{"compound": "triclinic AmFe2Sr3O8", "space_group": "P1, #1", "method": "r2SCAN+U", "average Bader volume of Sr [Å^3]": 16.4, "average Bader volume of Fe [Å^3]": 7.6, "average Bader volume of Am [Å^3]": 16.6, "average Bader volume of O [Å^3]": 13.9}
{"compound": "orthorhombic Y6O5F8", "space_group": "P21212, #18", "method": "r2SCAN", "average Bader volume of Y [Å^3]": 12.2, "average Bader volume of O [Å^3]": 14.1, "average Bader volume of F [Å^3]": 13.1}
{"compound": "trigonal RuPdBaO6", "space_group": "P312, #149", "method": "r2SCAN", "average Bader volume of Ba [Å^3]": 25.6, "average Bader volume of Pd [Å^3]": 11.0, "average Bader volume of Ru [Å^3]": 9.6, "average Bader volume of O [Å^3]": 14.6}
{"compound": "orthorhombic PtTi3N", "space_group": "Imma, #74", "method": "r2SCAN", "average Bader volume of Ti [Å^3]": 9.6, "average Bader volume of Pt [Å^3]": 28.3, "average Bader volume of N [Å^3]": 11.1}
{"compound": "Pt2SnSe3", "space_group": "P-3m1", "method": "r2SCAN", "average Bader volume of Pt [Å^3]": 20.0, "average Bader volume of Sn [Å^3]": 21.8, "average Bader volume of Se [Å^3]": 22.6}
{"compound": "orthorhombic MnSb", "space_group": "Pmma, #51", "method": "r2SCAN", "average Bader volume of Mn [Å^3]": 14.0, "average Bader volume of Sb [Å^3]": 30.1}
{"compound": "Ni3In", "space_group": "Pmmn", "method": "r2SCAN", "average Bader volume of Ni [Å^3]": 12.0, "average Bader volume of In [Å^3]": 14.6}
{"compound": "Cu10GaAl6", "space_group": "P-31m", "method": "r2SCAN", "average Bader volume of Cu [Å^3]": 15.7, "average Bader volume of Ga [Å^3]": 18.4, "average Bader volume of Al [Å^3]": 7.7}
{"compound": "orthorhombic AuNiY2", "space_group": "Amm2, #38", "method": "r2SCAN", "average Bader volume of Y [Å^3]": 16.6, "average Bader volume of Ni [Å^3]": 24.8, "average Bader volume of Au [Å^3]": 30.3}
{"compound": "rhombohedral TlBiSe2O8", "space_group": "R-3, #148", "method": "r2SCAN", "average Bader volume of Tl [Å^3]": 29.5, "average Bader volume of Bi [Å^3]": 17.9, "average Bader volume of Se [Å^3]": 8.5, "average Bader volume of O [Å^3]": 16.8}
{"compound": "InPS4", "space_group": "C2/m", "method": "r2SCAN+rVV10", "average Bader volume of In [Å^3]": 15.5, "average Bader volume of P [Å^3]": 10.4, "average Bader volume of S [Å^3]": 27.7}
{"compound": "trigonal W3KCl9", "space_group": "P-31m, #162", "method": "r2SCAN+U", "average Bader volume of K [Å^3]": 24.4, "average Bader volume of W [Å^3]": 14.8, "average Bader volume of Cl [Å^3]": 29.2}
{"compound": "hexagonal Al3NiY8", "space_group": "P63mc, #186", "method": "r2SCAN", "average Bader volume of Y [Å^3]": 19.8, "average Bader volume of Ni [Å^3]": 34.6, "average Bader volume of Al [Å^3]": 40.2}
{"compound": "C18H22Cl4N10O3Re2", "space_group": "C2/m", "method": "r2SCAN+rVV10", "average Bader volume of Re [Å^3]": 11.6, "average Bader volume of C [Å^3]": 10.8, "average Bader volume of O [Å^3]": 16.0, "average Bader volume of N [Å^3]": 13.0, "average Bader volume of H [Å^3]": 5.9, "average Bader volume of Cl [Å^3]": 31.1}
{"compound": "orthorhombic Al3Pd4Ca2", "space_group": "Cmce, #64", "method": "r2SCAN", "average Bader volume of Ca [Å^3]": 13.2, "average Bader volume of Pd [Å^3]": 26.6, "average Bader volume of Al [Å^3]": 9.8}
{"compound": "NbFePt3", "space_group": "C2/c", "method": "r2SCAN", "average Bader volume of Nb [Å^3]": 12.1, "average Bader volume of Fe [Å^3]": 10.7, "average Bader volume of Pt [Å^3]": 17.7}
{"compound": "tetragonal MnZr2B2", "space_group": "P4/mbm, #127", "method": "r2SCAN", "average Bader volume of Zr [Å^3]": 13.2, "average Bader volume of Mn [Å^3]": 14.6, "average Bader volume of B [Å^3]": 13.0}
{"compound": "orthorhombic CoMnB2", "space_group": "Amm2, #38", "method": "r2SCAN", "average Bader volume of Mn [Å^3]": 8.6, "average Bader volume of Co [Å^3]": 9.3, "average Bader volume of B [Å^3]": 7.5}
{"compound": "Zr2NbSn", "space_group": "P4/mmm", "method": "r2SCAN", "average Bader volume of Zr [Å^3]": 17.3, "average Bader volume of Nb [Å^3]": 23.0, "average Bader volume of Sn [Å^3]": 27.3}
{"compound": "Ce6TiSi2S14", "space_group": "P3", "method": "r2SCAN", "average Bader volume of Ce [Å^3]": 20.1, "average Bader volume of Ti [Å^3]": 10.5, "average Bader volume of Si [Å^3]": 5.4, "average Bader volume of S [Å^3]": 27.4}
{"compound": "orthorhombic C10H8Cl2MnN2", "space_group": "Pban, #50", "method": "r2SCAN+rVV10", "average Bader volume of N [Å^3]": 13.3, "average Bader volume of H [Å^3]": 5.9, "average Bader volume of Mn [Å^3]": 10.8, "average Bader volume of C [Å^3]": 10.5, "average Bader volume of Cl [Å^3]": 29.5}
{"compound": "CuSn", "space_group": "Cmcm", "method": "r2SCAN", "average Bader volume of Cu [Å^3]": 14.5, "average Bader volume of Sn [Å^3]": 21.9}
{"compound": "BiCr(SeO3)3", "space_group": "P212121", "method": "r2SCAN+U", "average Bader volume of Bi [Å^3]": 18.7, "average Bader volume of Cr [Å^3]": 7.7, "average Bader volume of Se [Å^3]": 16.2, "average Bader volume of O [Å^3]": 14.8}
{"compound": "monoclinic Sn3BrF5", "space_group": "P21/c, #14", "method": "r2SCAN", "average Bader volume of Sn [Å^3]": 22.1, "average Bader volume of Br [Å^3]": 36.8, "average Bader volume of F [Å^3]": 14.5}